DFT results

[SCAN] Ti2TaNbW4 in P2/m: density of states N(E) averaged over approximately E_F ± 0.2 eV = 1.077 states/eV per atom